Calculated properties

## NaAlAs (space group C2/m, no. 12)
PET-MAD-S 1.6 (machine-learned potential) results
lowest zone-center optical phonon frequency (negative if imaginary): 73.42 cm⁻¹

## NaTlHg₂Sb₂ (space group P3̄m1, no. 164)
MACE-MPA-0+D3(BJ) (machine-learned potential) results
E_form: -0.1 eV/atom

## LiH (lithium hydride) (space group P6₃/mmc, no. 194)
hybrid DFT (HSE06) results
computed band gap E_g: 2.8 eV

## In2B2Sb3As (space group P3m1)
SCAN results
DOS near E_F (about ±0.2 eV): 0.178 states/eV per atom

## K2NaLaF6 (space group P4/mbm)
hybrid DFT (HSE06) results
E_form: -3.4 eV/atom

## SrAg₄Sn (space group F4̄3m, no. 216)
hybrid DFT (HSE06) results
remark: doubtful: it includes the strain energy of another functional's geometry
E_form: -0.2 eV/atom

## Sr₃GeH₂ (space group Cmcm, no. 63)
DFT-PBEsol results
isotropic shear modulus μ (Hill approximation): 19.31 GPa
Young's modulus E in the Hill approximation: 47.67 GPa
ν (Hill average): 0.235
speed of sound (longitudinal, polycrystalline): 3.832 km/s
v_t (polycrystal): 2.256 km/s

## W₂RuCo₂Si₄ (space group P3m1, no. 156)
DFT (r2SCAN) results
elastic stiffness coefficient c33: 377.4 GPa
elastic stiffness coefficient c44: 84.30 GPa
ν (Hill average): 0.310
speed of sound (longitudinal, polycrystalline): 6.176 km/s
v_t (polycrystal): 3.240 km/s
Debye temperature Θ_D from the average sound velocity: 443.5 K